spinel silicon nitride was studied in PBEsol, where its ΔE relative to P63/m equals 78.26 meV atom⁻¹.